Simulation summary

Compound	Space group	Case	Functional	Remark	Result
Zr-Pd-Ni-Al compound Zr2PdNi3Al2	#156	Sn_Al center (next to 3 Ni and 3 Pd), sublattice concentration 1/8	DFT (PBEsol)	-	ΔE_sub 0.40 eV
Ti-Ni-Zn-In compound TiNiZnIn	#216	-	WC	-	density of electronic states g(E) within roughly 0.2 eV on either side of the Fermi level 0.533 states/eV per atom; Fermi-surface average of vF 3.779 10⁵ m/s; Voigt–Reuss–Hill shear modulus 40.15 GPa; Young's modulus (Voigt–Reuss–Hill average) 110.1 GPa; second-order elastic constant C11 163.5 GPa; second-order elastic constant C12 132.2 GPa
ordered Zr0.5Ti0.5Se2	#10	-	HSE06+D3(BJ)	-	density of electronic states g(E) within roughly 0.4 eV on either side of the Fermi level 0.089 states/eV per atom
HfPd3Al2	P-3m1	In substituting for Pd (next to 7 Al, 1 Hf and 6 Pd), 1 in 18	r2SCAN meta-GGA	-	ΔE_sub 2.11 eV
ordered In0.2Al0.8As0.4Sb0.6	#160	-	SevenNet-0 (machine-learned potential)	-	bulk modulus B0 50 GPa
Ru-Pt-Ga compound Ru2PtGa3	-	film, in (010) orientation,, t_film ≈ 13 Å, surface ∥ parent {110}_cubic, outermost Ru → Ir	HSE06 hybrid DFT	doubtful	workfunction 4.95 eV
HfTaSi	I4/mmm	(001) surface, 21.7 Å film	DFT (PBEsol)	-	workfunction 3.34 eV
Sc4Al3N7	R3m	C substituting for N (site 2 of 7), 14.3% C	HSE06 hybrid DFT	-	calculated energy gap between occupied and unoccupied states 0.000 eV
barium magnesium platinum germanide (BaMgPtGe2)	#119	(100) face, 4.4-Å-thick slab	r2SCAN meta-GGA	-	specific surface energy 0.72 J m-2
NbAu	Cmme	W substituting for Nb, 1 in 16	HSE06 hybrid DFT	-	density of electronic states g(E) within roughly 0.4 eV on either side of the Fermi level 0.510 states/eV per atom
Pd-Au-Cu compound Pd2AuCu3	#123	(110) face, 8.6-Å-thick slab	EAM (force field)	-	specific surface energy 1.37 J m-2
VNi3Se4	P-43m	Cr substituting for V, 1 in 4	r2SCAN+rVV10	doubtful: the cells may be in different spin or electronic states, so their differences needn't come from the stated change	ΔE_sub 0.54 eV
cesium beryllium chloride (CsBeCl3)	#12	Br_Cl center (3-fold site), sublattice concentration 1/18	r2SCAN meta-GGA	-	ΔE_sub 0.51 eV
Pt-Cu compound PtCu3	#194	(0001) face, 10.6-Å-thick slab	BLYP	-	workfunction 4.84 eV
Mg-Zn-Sn compound MgZnSn	#36	Co_Zn center, sublattice concentration 1/8	r2SCAN meta-GGA	-	cell length a 4.421 Å; b 7.674 Å; length of lattice vector c 7.305 Å; avg. dopant–NN distance (7 neighbors) 2.599 Å; ΔV/V (per-atom volumes) -2.234 %
Pd-Au-Ga compound Pd3Au3Ga2	#189	Zn_Pd center, sublattice concentration 1/9	PET-OMat-S (machine-learned potential)	-	ΔE_sub 0.64 eV
Ru-Co compound Ru2Co5	#166	(0001) face, 14.2-Å-thick slab	AM05	-	calculated band gap Eg 0.00 eV
calcium tantalum oxide (Ca6TaO8)	#139	F_O center (6-fold site), sublattice concentration 1/16	DFT-LDA	doubtful: it includes the strain energy of another functional's geometry	ΔE_sub 1.55 eV
Sc-Zr-Ag compound Sc4ZrAg	#123	(101) face, 9.3-Å-thick slab	HSEsol	-	density of electronic states g(E) within roughly 0.2 eV on either side of the Fermi level 0.721 states/eV per atom
W-Ni compound W6Ni7	#166	-	EAM (force field)	-	bulk modulus B0 212 GPa
barium hafnium tungsten nitride (BaHfWN4)	#11	(110) face, 7.9-Å-thick slab	TPSS	-	VBM depth below vacuum 3.72 eV
K2PtCl6-type rubidium hafnium chloride	-	Ta_Hf center, sublattice concentration 1/4	BLYP	doubtful: it includes the strain energy of another functional's geometry	ΔE_sub 3.33 eV
Zr-Co-In compound Zr6CoIn2	#189	-	BEEF-vdW	-	E_f -0.24 eV/atom
La2OSe2(110)	#36	12.0-Å-thick slab	optPBE-vdW	-	calculated band gap Eg 1.48 eV